First-principles data

Compound  Space group  Theory  Remark  Result  measured
monoclinic InAl₂P₂Sb  Cm  PET-OMat-S (machine-learned potential)  without LO-TO splitting  highest phonon wavenumber at q = 0 (without LO–TO splitting) 422 cm^-1  -
triclinic GeO₂  P1  DFT-HSE06  -  calculated E_g 5.64 eV  GeO2 (amorphous): optical gap = 5.6 eV (absorption edge, fused glass)
triclinic ordered CuIn₀.₅Al₀.₅Te₀.₅Se₁.₅  P1  HLE17  -  conduction-band effective mass 0.15 mₑ  -
orthorhombic Ba₂CuPtGe₆  Amm2  DFT-r2SCAN  -  softest optical mode frequency at q = 0 (negative if unstable) 78.32 cm^-1  -